r2SCAN+rVV10 predicts that LaBiPdS<sub>5</sub> (lanthanum bismuth palladium sulfide) [Pmmn, no. 59] has an energy of formation of -0.91 eV/atom.
r2SCAN+U predicts that SrBiCoSbO6 [P-1] has an energy of formation of -1.90 eV/atom.
DFT (PBEsol) predicts that Rh2Sn6Ge [Pmmn] has an energy of formation of -0.26 eV/atom.
r2SCAN+rVV10 gives RbAgMoS<sub>4</sub> (rubidium silver molybdenum sulfide) [I-4, no. 82] a bulk modulus of 21 GPa.
DFT (r2SCAN) predicts that Tc<sub>2</sub>O<sub>3</sub> (technetium oxide) [R-3c, no. 167] has an energy of formation of -1.34 eV/atom.
r2SCAN+U+rVV10 gives Mn3Fe4F18 [I-43m] a bulk modulus of 113 GPa.
DFT (r2SCAN) gives the (001) surface plane of HfTaN<sub>3</sub> (hafnium tantalum nitride) [Pnma, no. 62] a surface energy of 1.78 J/m2.
r2SCAN+rVV10 predicts that Cu<sub>3</sub>Nb<sub>2</sub>N<sub>3</sub>S [P2<sub>1</sub>, no. 4] has a density of 7.03 g/cm³, an energy above competing phases of 92 meV/atom, a cohesive energy of 5.48 eV/atom and a states at Fermi level of 0.25 per eV per atom.
DFT (r2SCAN) gives the (110) surface plane of PbPtSe (lead platinum selenide) [P2<sub>1</sub>3, no. 198] a surface energy of 0.77 J/m2.
DFT (r2SCAN) predicts that ordered Be<sub>3</sub>As<sub>0.5</sub>P<sub>1.5</sub> [I4<sub>1</sub>md, no. 109] has a net moment of 0.00 μB/atom.
DFT (r2SCAN) predicts that Ba<sub>3</sub>RuP<sub>3</sub> (barium ruthenium phosphide) [P1, no. 1] has a volume of 27.9 Å³/atom.
r2SCAN+U predicts that Mn<sub>3</sub>Fe<sub>9</sub>O<sub>16</sub> (manganese iron oxide) [P2<sub>1</sub>/m, no. 11] has a shear modulus of 65 GPa and a Young's modulus of 172 GPa.
DFT (r2SCAN) predicts that KAlBi [I41/amd] has an energy of formation of -0.28 eV/atom.
DFT (PBEsol) gives V<sub>6</sub>CSb<sub>2</sub>Te<sub>2</sub> (0001) [R-3m, no. 166] a surface energy of 1.18 J/m2.
r2SCAN+rVV10 gives Cs<sub>2</sub>CuGaI<sub>6</sub> (cesium copper gallium iodide) [Imm2, no. 44] a net moment of 0.00 μB/atom.
r2SCAN+U predicts that TiIrF<sub>5</sub> (titanium iridium fluoride) [C2/m, no. 12] has a volume of 14.4 Å³/atom.
r2SCAN+rVV10 predicts that CoMoSe4 [P-3m1] has a theoretical band gap of 0.00 eV.
DFT (r2SCAN) predicts that the (101) surface plane of CuZr<sub>2</sub>N<sub>3</sub> (copper zirconium nitride) [Immm, no. 71] has a surface energy of 1.21 J/m2.
DFT (r2SCAN) predicts that Cu<sub>6</sub>RuO<sub>8</sub> (copper ruthenium oxide) [P-1, no. 2] has a volume of 11.2 Å³/atom.
DFT (r2SCAN) predicts that wurtzite BeTe (10-10) [P6<sub>3</sub>mc, no. 186] has a surface energy of 0.40 J/m2.
DFT (r2SCAN) gives Ca<sub>2</sub>La<sub>2</sub>O<sub>5</sub> (calcium lanthanum oxide) [I4/mmm, no. 139] a density of 4.88 g/cm³, an energy above competing phases of 203 meV/atom and a cohesive energy of 6.19 eV/atom.
r2SCAN+U predicts that Cs<sub>3</sub>FeI<sub>3</sub>Br<sub>2</sub>F [P1, no. 1] has a shear modulus of 2 GPa and a Young's modulus of 5 GPa.
As measured, B2O3 (phase not stated) has a mean surface energy of 0.096 J/m² (solid). DFT (r2SCAN) gives B<sub>2</sub>O<sub>3</sub>-II (100) a surface energy of 0.81 J/m2.
r2SCAN+rVV10 gives Li<sub>25</sub>CaBi<sub>9</sub> intermetallic [P6<sub>3</sub>/mcm, no. 193] a volume of 21.3 Å³/atom.
r2SCAN+rVV10 predicts that ullmannite-type IrSbSe has a net moment of 0.00 μB/atom.
r2SCAN+rVV10 gives CrVTe<sub>4</sub> (chromium vanadium telluride) [P2<sub>1</sub>/c, no. 14] a density of 6.81 g/cm³, an energy above competing phases of 31 meV/atom, a cohesive energy of 3.55 eV/atom and a states at Fermi level of 0.27 per eV per atom.
DFT (r2SCAN) predicts that W<sub>3</sub>CrPt<sub>8</sub> intermetallic [Pmmm, no. 47] has a net moment of 0.00 μB/atom.
DFT (r2SCAN) gives Mn<sub>3</sub>Zn<sub>2</sub>Ge<sub>5</sub> (manganese zinc germanide) [Aem2, no. 39] a largest atomic moment of 3.29 μB, a magnetisation of 0.00 T and a size of the spin polarisation at Fermi level of 0.00 %.
DFT (r2SCAN) predicts that the Co₂ZnB(0001) surface [P-6m2] has a surface energy of 1.62 J/m2.
hybrid DFT (HSE06) gives MgZr<sub>2</sub>NbO<sub>3</sub>N<sub>3</sub> [R3, no. 146] a theoretical least direct gap of 3.93 eV and a theoretical band gap with spin-orbit coupling of 3.67 eV.
a learned potential, on a structure that the potential relaxed and DFT didn't gives TlAsO<sub>3</sub> [P2<sub>1</sub>, no. 4] a volume by a learned potential, on a structure that it relaxed and DFT didn't of 18.10 Å³ per atom, a formation energy by a learned potential, on a structure that it relaxed and DFT didn't of -1.255 eV per atom and an energy above rivals by a learned potential, on a structure that it relaxed and DFT didn't of 63 meV per atom.
DFT (r2SCAN) predicts that WMo3N6 [R3] (remark: the magnetic order is undecided) has a largest atomic moment of 0.39 μB, a magnetisation of 0.00 T, a size of the spin polarisation at Fermi level of 0.00 % and a lead of parallel spins over the best other order of -3 meV per magnetic atom.